Calculated properties

According to DFT-HSE06, OsSi (P2<sub>1</sub>3) (on the lattice of CoSi) (remark: doubtful: the step to a band edge, which was taken from another method's bands, may not hold here) has a calculated band gap of 0.6 eV. As measured, unstrained OsSi (cubic, P213) has a band gap of 0.34 eV.
At the DFT-PBEsol level, AlAs (-1% uniaxial strain along [111]) shows a calculated smallest direct gap of 1.865 eV. As measured, unstrained AlAs (F-43m) has a smallest direct gap of 3.13 eV (Gamma-Gamma).
According to DFT-PBEsol, Cu<sub>6</sub>RhIr (P-6m2) has a phonon-limited resistivity at 300 K of 20 μΩ cm.
According to DFT-PBEsol, ZnCaSrN<sub>2</sub> (Cmcm) has a bulk modulus of 78 GPa.